DFT results

Formula	Symmetry	Case	Method	Remark	Heat of formation [eV atom⁻¹]
InGaSSe	R3m	-	DFT-LDA	doubtful: it includes the strain energy of another functional's geometry	-0.6
TiMoN$_{2}$	P6$_{3}$/mmc, #194	-	SevenNet-l3i5 (machine-learned potential)	-	-1.0
ScInGa2O6	R3	R3 order with 50% unlike pairs	DFT (PBEsol)	-	-2.3
zinc-blende SiGe	-	-	r2SCAN meta-GGA	-	0.0
AlB$_{5}$N$_{3}$P$_{3}$	Amm2, #38	-	r2SCAN+D3(BJ)	-	-0.2
Fe2CuAl	Pmmm	-	DFT (PBEsol)	-	-0.1
InAl$_{7}$P$_{5}$As$_{3}$	Cm, #8	-	r2SCAN meta-GGA	doubtful: it includes the strain energy of another functional's geometry	-0.7
Y4As2Te3	P-43m	-	revPBE	doubtful: it includes the strain energy of another functional's geometry	-0.9
Ta2WMoP4	Pmm2	-	DFT-LDA	doubtful: it includes the strain energy of another functional's geometry	-0.8
AlB$_{3}$N$_{4}$	Imm2, #44	-	PBE+D3(BJ)	-	-0.8
TiSiC$_{2}$	P3m1, #156	-	PET-MAD-S 1.6 (machine-learned potential)	-	-0.3
TiNb5W2C4	Pm	-	PET-MAD-S 1.6 (machine-learned potential)	-	-0.5